amorphous InGaZnO4 (cooled at 270 K/ps), O atom (bonded to 2 Ga and 1 Zn; 2.80 Å from the defect) at an O vacancy (charge 0; the missing O was bonded to 1 In, 1 Ga and 2 Zn; nearest metals Zn at 1.8 Å, Ga at 1.9 Å, In at 2.0 Å, Zn at 2.5 Å and Zn at 3.7 Å) by r²SCAN (remark: not checked against measurements; a learned potential made the glass; with the core hole its sign may differ) -> O 1s BE shift (initial state only) vs. mean O BE of the defect-free film -0.21 eV, initial-state chemical shift of the O 1s XPS binding energy from the same atom's defect-free value 0.28 eV
non-crystalline In–Ga–Zn oxide with [In]:[Ga]:[Zn] = 2:1:1, O atom (bonded to 1 In, 2 Ga and 1 Zn; 3.95 Å from the defect) at interstitial H (charge -1; as H on metal; nearest metals Ga at 1.6 Å, In at 2.1 Å, Ga at 2.9 Å, Ga at 3.3 Å and Ga at 3.7 Å) by r²SCAN (remark: not checked against measurements; a learned potential made the glass; usually not the lowest form at this charge; includes a lasting rearrangement of the glass; without the cell's charged background, about 0.2 eV higher per unit of positive charge; with the core hole its sign may differ) -> O 1s BE shift (initial state only) vs. mean O BE of the defect-free film 0.22 eV, initial-state chemical shift of the O 1s XPS binding energy from the same atom's defect-free value -0.06 eV
In-Zn-O in the amorphous phase (In:Zn at. ratio 1:1), O atom (bonded to 1 In and 4 Zn; to 1 In and 3 Zn without the defect; 2.86 Å from the defect) at an O vacancy holding one H (charge +1; as H on metal; the missing O was bonded to 1 In and 3 Zn; nearest metals Zn at 1.9 Å, In at 1.9 Å, Zn at 2.1 Å, Zn at 2.6 Å and Zn at 3.3 Å) by r²SCAN (remark: not checked against measurements; a learned potential made the glass; without the cell's charged background, about 0.2 eV higher per unit of positive charge; with the core hole its sign may differ) -> O 1s BE shift (initial state only) vs. mean O BE of the defect-free film -0.23 eV, initial-state chemical shift of the O 1s XPS binding energy from the same atom's defect-free value 0.20 eV
amorphous In-Ga-Zn oxide (In:Ga:Zn = 2:2:1), O atom (bonded to 3 In; 3.60 Å from the defect) at interstitial H (charge -1; as a hydroxyl; nearest metals In at 2.6 Å, In at 2.8 Å, In at 2.9 Å, Ga at 3.0 Å and In at 3.1 Å) by r²SCAN (remark: not checked against measurements; a learned potential made the glass; the structure isn't a minimum in HSE06; metals trap two of the electrons, and in HSE06 such forms are almost never as stable as charge +1; includes a lasting rearrangement of the glass; without the cell's charged background, about 0.2 eV higher per unit of positive charge; with the core hole its sign may differ) -> O 1s BE shift (initial state only) vs. mean O BE of the defect-free film -0.23 eV, initial-state chemical shift of the O 1s XPS binding energy from the same atom's defect-free value -0.02 eV
non-crystalline In–Ga–Zn oxide with [In]:[Ga]:[Zn] = 2:3:1, O atom (bonded to 2 In, 1 Ga and 1 Zn; 3.13 Å from the defect) at an O vacancy (charge 0; the missing O was bonded to 1 In and 2 Ga; nearest metals Ga at 1.4 Å, Ga at 1.7 Å, In at 2.3 Å, Ga at 3.5 Å and Zn at 3.6 Å) by r²SCAN (remark: not checked against measurements; a learned potential made the glass; with the core hole its sign may differ) -> O 1s BE shift (initial state only) vs. mean O BE of the defect-free film -0.12 eV, initial-state chemical shift of the O 1s XPS binding energy from the same atom's defect-free value -0.02 eV
In-Ga-O in the amorphous phase (In:Ga at. ratio 2:1), O atom (bonded to 2 In and 1 Ga; 3.06 Å from the defect) at interstitial H (charge -1; as H on metal; nearest metals In at 1.9 Å, In at 2.0 Å, In at 2.4 Å, Ga at 2.7 Å and Ga at 3.2 Å) by r²SCAN (remark: not checked against measurements; a learned potential made the glass; usually not the lowest form at this charge; without the cell's charged background, about 0.2 eV higher per unit of positive charge; with the core hole its sign may differ) -> O 1s BE shift (initial state only) vs. mean O BE of the defect-free film -0.10 eV, initial-state chemical shift of the O 1s XPS binding energy from the same atom's defect-free value 0.29 eV